Computed values

When YScMgAl (F-43m) is calculated with DFT-r2SCAN, the ωp is 3.14 eV, the Fermi-surface rms average of vF is 3.80 ×10⁵ m/s and the λ × ρ0 is 19.6 ×10⁻¹⁶ Ω m².
When Mn₃TiO₆ (P1) is calculated with r²SCAN+U, the me* at 21° from b is 1.7 m₀, the conduction-band effective mass at 18° from the a axis is 2.4 m₀ and the electron effective mass at 12° from c* is 14 m₀.
We ran DFT-r2SCAN on ScPdSi (Pnma) and found that its absorptive part ε2 of the interband dielectric function averaged from 800 to 2500 nm is 25.
When TiMn₃Ga₂C₂ (P3m1) is calculated with DFT-r2SCAN, the C11 is 292 GPa, the C12 is 86.3 GPa, the C13 is 97.8 GPa, the C33 is 295 GPa, the C44 is 106 GPa and the C14 is -5.5 GPa.
When La₂CuInS₅ (Pnma) is calculated with DFT-r2SCAN, the conduction-band effective mass is 0.71 m₀.
We ran r²SCAN+rVV10 shifted to the HSE06 gap on FrKTe₅ (Cm) and found that its refractive index at 589 nm nearly parallel to a* is 2.10, its index of refraction for b-polarized light (589 nm) is 4.64 and its principal refractive index at 589 nm (axis inclined 8° to c) is 4.89.
When Mn₄NiIrAl₂ (P4̄m2) is calculated with DFT-r2SCAN, the magnitude of the Al quadrupole coupling constant is 3.07 MHz and the max. NQR freq. (Al) is 0.863 MHz.
We ran r²SCAN+rVV10 on PoI₂Br₆ (C2/c) and found that its average Bader volume per Po atom is 22.0 Å3, its average Bader volume per I atom is 42.1 Å3 and its average Bader volume per Br atom is 38.5 Å3.
We ran DFT-r2SCAN on YNi₂Ge (R3̄m) and found that its per-atom electron population of the occupied Y(4d) states is 2.0, its mean energy of the filled yttrium 4d states measured from the Fermi level is -2.58 eV, its per-atom electron population of the occupied Ni(3d) states is 8.9, its mean energy of the filled nickel 3d states measured from the Fermi level is -2.11 eV, its per-atom electron population of the occupied Ge(4s) states is 1.4 and its mean energy of the filled germanium 4s states measured from the Fermi level is -9.79 eV.
We ran r²SCAN+rVV10 on K₃Mg₂Br₇ (Cmmm) and found that its conduction-band effective mass is 0.40 m₀.
We ran DFT-r2SCAN on Rh₃PtGa₂ (Pmc2₁) and found that its DOS at EF with SOC is 0.64 per eV per atom.
We ran DFT-HSE06 on FePtAs₆ (C2/m) and found that its calculated Eg^dir is 0.35 eV, its calculated band gap with SOC is 0.32 eV and its calculated smallest direct gap including spin–orbit coupling (SOC) is 0.40 eV.
We ran DFT-r2SCAN on Ag5VO4F2 (Amm2) (remark: elastically unstable) and found that its C11 is 146 GPa, its C12 is 59.2 GPa, its C13 is 81.2 GPa, its C22 is 65.8 GPa, its C23 is 58.5 GPa and its C33 is 103 GPa.
When C₁₇H₁₀FN₃O₂ (P1̄) is calculated with r²SCAN+rVV10, the hole mass along the b-axis is 27 m₀.
When La₆CO₃N₂ (C2/m) is calculated with DFT-r2SCAN, the σ_abs/V for a small spherical nanoparticle in water at λ = 400–700 nm is 13 μm²/μm³ and the σ_abs/V for a small spherical nanoparticle in water at λ = 700–1350 nm is 27 μm²/μm³.
When SrAu₄Bi (F4̄3m) is calculated with DFT-r2SCAN (remark: metallic, and in good metals electrons carry most of the heat), the Pugh's ductility index (B/G) is 3.74, the longitudinal wave velocity is 3.05 km/s, the shear wave velocity is 1.36 km/s, the average acoustic velocity is 1.53 km/s, the Debye temperature is 162 K and the κL,min is 0.41 W/(m·K).